monoclinic Hf1 O6 Ti2 (Cm), neutral Vac_{Ti} (site 1 of 2), periodic cell with 36 atoms
functional: DFT-r2SCAN
average outward breathing displacement of the defect's nearest neighbours: 0.227 Å
largest atomic shift in the host crystal: 0.556 Å

MgY2S3 (P-3m1), neutral S vacancy (next to 6 Y), 24-atom cell
functional: DFT-r2SCAN
average outward breathing displacement of the defect's nearest neighbours: -0.009 Å
largest atomic shift in the host crystal: 0.066 Å